DFT results

Sr6InRu2O12 in C2/m; r²SCAN; quadrupole coupling size (Ru): 52.8 MHz; highest NQR line (Ru): 15.1 MHz
Na2Al2ZrS6 (sodium aluminum zirconium sulfide) in C2/m, monoclinic; r²SCAN; nearest neighbours (Al–S): 2.43 Å; nearest neighbours (Zr–S): 2.57 Å; nearest neighbours (Na–S): 2.82 Å
Sr-Ca-Mg compound SrCa4Mg in P4/mmm, tetragonal; r²SCAN; energy of formation: 0.0 eV/atom
LiCaSbCl6 in P-31c, trigonal; r2SCAN+rVV10; field gradient Vzz (Cl): 11.9 ×10²¹ V/m²; field gradient's asymmetry (Cl): 0.40; quadrupole coupling size (Cl): 23.4 MHz; highest NQR line (Cl): 12.0 MHz
Tl3Y2BiSe6 in C2/m; r2SCAN+rVV10; electrons per atom (filled shells, Bi 6p): 2.2; electrons per atom (filled shells, Se 4p): 4.6; band centre from the valence band top (filled shells, Se 4p): -2.59 eV
Mg-Pt-Au compound Mg5PtAu4 in P4/mmm, tetragonal; r²SCAN; electrons per atom (filled shells, Pt 5d): 9.4; band centre from the Fermi level (filled shells, Pt 5d): -3.24 eV; electrons per atom (filled shells, Au 5d): 9.8; band centre from the Fermi level (filled shells, Au 5d): -5.09 eV
Rb3NaPa2Te6 (rubidium sodium protactinium telluride) in C2/m, monoclinic; HSE; calculated least direct gap: 2.53 eV
Zr-Ga compound ZrGa2 in Cmmm, orthorhombic; r²SCAN; states at the Fermi level: 0.31 per eV per atom
Sr-Pt-Ga-Sn compound Sr2Pt3Ga4Sn in P-4m2, tetragonal; r²SCAN; nearest neighbours (Pt–Ga): 2.50 Å; nearest neighbours (Ga–Sn): 2.71 Å; nearest neighbours (Sr–Ga): 3.31 Å
NaLa2CuS4 in Cmcm; r2SCAN with spin–orbit coupling; valence spin splitting: 0.00 meV; valence spin splitting coefficient α: 0.00 eV Å; conduction spin splitting: 0.00 meV; conduction spin splitting coefficient α: 0.00 eV Å
Rb2Cu2ThS4 in C2/m; r²SCAN; mean Bader basin volume (Rb): 27.5 Å³; mean Bader basin volume (Cu): 13.6 Å³; mean Bader basin volume (Th): 20.4 Å³; mean Bader basin volume (S): 29.3 Å³
YTa2B6 (yttrium tantalum boride) in P6/mmm, hexagonal; r²SCAN; field gradient Vzz (B): -0.41 ×10²¹ V/m²; field gradient's asymmetry (B): 0.25; quadrupole coupling size (B): 0.398 MHz; highest NQR line (B): 0.201 MHz
KTlCoCl4 (potassium thallium cobalt chloride) in P21/m, monoclinic; r2SCAN+U+rVV10; electron density of states mass: 12 m_e; effective density of conduction states at 300 K: 1.1e+21 per cm³; distance to the next conduction band of its spin: 0.00 eV; hole mass: 4.9 m_e; hole density of states mass: 6.2 m_e; effective density of valence states at 300 K: 3.8e+20 per cm³
Y-Ir-In compound Y2IrIn8 in P4/mmm, tetragonal, 193Ir Mössbauer spectrum; r²SCAN; isomer shift against Ir metal (Ir): -0.75 mm/s
V2MnB2 (vanadium manganese boride) in P4/mbm, tetragonal; r²SCAN; states at the Fermi level: 0.57 per eV per atom
SrBiO3 in R3; r²SCAN; distance to the next valence band: 0.99 eV
LaZnSbO in P4/nmm; r²SCAN; field gradient Vzz (O): 0.076 ×10²¹ V/m²; field gradient's asymmetry (O): 0.00; quadrupole coupling size (O): 0.047 MHz; highest NQR line (O): 0.014 MHz
Ni-Cu-Al compound NiCuAl2 in Fm-3m, cubic; r²SCAN; volume: 12 Å³/atom
CaPd2Sn2 in C2/m; r²SCAN; interband ε2 (3 eV): 8.7; interband ε2 (5 eV): 6.0
USbS in P4/nmm, tetragonal; r²SCAN; interband ε2 (0.5 eV): 23; interband ε2 (0.75 eV): 19; interband ε2 (1 eV): 33; interband ε2 (1.25 eV): 16; interband ε2 (1.5 eV): 8.5; interband ε2 (2 eV): 5.9
RbNa2As (rubidium sodium arsenide) in Pmmn, orthorhombic; r2SCAN+rVV10; hole mass (along a): 0.46 m_e; hole mass (along b): 3.2 m_e; hole mass (along c): 16 m_e
Ga4SnSb2Te in I-42m, tetragonal; r2SCAN+rVV10; elastic constant (C11): 79.0 GPa; elastic constant (C12): 38.0 GPa; elastic constant (C13): 36.3 GPa; elastic constant (C33): 79.4 GPa; elastic constant (C44): 38.5 GPa; elastic constant (C66): 40.0 GPa
Mg-Ag-Au compound Mg2AgAu2 in C2/m, monoclinic; r²SCAN; permittivity at 633 nm (ε1): -14; permittivity at 633 nm (ε2): 14
Ti-Co-Pt-Al compound TiCoPtAl in F-43m, cubic; r²SCAN; colour CIELAB (L*): 77; colour CIELAB (a*): -5; colour CIELAB (b*): 1; colour CIELAB (C*): 5